We ran DFT (PBEsol) on a Rh atom occupying a Pt lattice site in diplatinum silicide in I4/mmm (1 in 16) (remark: doubtful: the cell's symmetry or starting geometry may have kept it from a lower structure) and found that its mean density of states in a window of roughly ±0.4 eV centred on E<sub>F</sub> is 0.416 states/eV per atom.

We ran DFT (PBEsol) on a neutral Ge antisite on the Cu site (5-fold site) in Ca<sub>2</sub>Cu<sub>3</sub>ZnGe<sub>4</sub> in P-4m2 (30-atom cell) and found that its mean density of states in a window of roughly ±0.4 eV centred on E<sub>F</sub> is 0.299 states/eV per atom.

When a Bi atom occupying a Ge lattice site in Zr<sub>4</sub>AuGe in P4/mcc (1 in 4) is calculated with hybrid DFT (HSE06), the mean density of states in a window of roughly ±0.4 eV centred on E<sub>F</sub> is 0.642 states/eV per atom.

When Ti<sub>2</sub>MnFePt<sub>2</sub>Ga<sub>2</sub> in P-4m2 is calculated with DFT (r2SCAN), the mean density of states in a window of roughly ±0.4 eV centred on E<sub>F</sub> is 0.701 states/eV per atom, the degree of spin polarisation around E<sub>F</sub> is -25.88 % and the maximum spin magnetic moment on a single atom is 3.750 μ_B.

When Ba<sub>2</sub>AuSi in R3m is calculated with DFT (r2SCAN), the mean density of states in a window of roughly ±0.4 eV centred on E<sub>F</sub> is 0.621 states/eV per atom.

When Zn substituting for Co (site 1 of 4) in Fe3Co7 in P-6m2 (14.3% Zn) is calculated with HSEsol, the mean density of states in a window of roughly ±0.4 eV centred on E<sub>F</sub> is 0.433 states/eV per atom, the degree of spin polarisation around E<sub>F</sub> is -50.33 %, the total spin moment m<sub>s</sub> of the cell is 20.04 μ_B and the maximum spin magnetic moment on a single atom is 3.073 μ_B.

We ran DFT (r2SCAN) on a neutral Ba vacancy (next to 9 Ba, 2 In and 2 Mg) in Ba6Mg2In in Fmmm (27-atom cell) and found that its mean density of states in a window of roughly ±0.4 eV centred on E<sub>F</sub> is 1.064 states/eV per atom.

When ordered TiNbSi<sub>1.25</sub>Ge<sub>0.75</sub> in Pm is calculated with hybrid DFT (HSE06), the mean density of states in a window of roughly ±0.4 eV centred on E<sub>F</sub> is 0.380 states/eV per atom.

We ran DFT (LDA) on 1T-VS2 in P-3m1 and found that its mean density of states in a window of roughly ±0.4 eV centred on E<sub>F</sub> is 0.668 states/eV per atom, its degree of spin polarisation around E<sub>F</sub> is 1.92 % and its maximum spin magnetic moment on a single atom is 0.241 μ_B.

When WPt in Pmma is calculated with BLYP, the mean density of states in a window of roughly ±0.4 eV centred on E<sub>F</sub> is 0.618 states/eV per atom.

When Pd substituting for Ta in TaCo2 in Fd-3m (1 in 8) is calculated with DFT (PBEsol), the mean density of states in a window of roughly ±0.4 eV centred on E<sub>F</sub> is 1.390 states/eV per atom, the degree of spin polarisation around E<sub>F</sub> is -15.18 %, the total spin moment m<sub>s</sub> of the cell is 6.907 μ_B and the maximum spin magnetic moment on a single atom is 0.469 μ_B.

When a Pd atom occupying an Au lattice site in Nb<sub>6</sub>RhAu in Pm-3 (1 in 4) is calculated with DFT (PBEsol), the mean density of states in a window of roughly ±0.4 eV centred on E<sub>F</sub> is 1.014 states/eV per atom.